{"compound": "La3Au2", "space_group": "R-3c", "method": "DFT-PBEsol", "density of states within about 0.2 eV of the Fermi level [states/eV per atom]": 1.143, "energy relative to the I4/mmm structure [meV/atom]": 65.64}
{"compound": "tetragonal FeIn3Ir4", "space_group": "P4/mmm", "system": "-2.4% biaxial strain parallel to (001)", "method": "DFT-PBEsol", "density of states within about 0.2 eV of the Fermi level [states/eV per atom]": 0.573, "spin polarisation near the Fermi level [%]": -11.12, "largest spin moment on one atom [μB]": 3.054, "orbital moment of the most magnetic element [μB]": 0.151, "energy relative to the unstrained cell [meV/atom]": 12.18, "mean in-plane stress, positive in tension [GPa]": -4.735}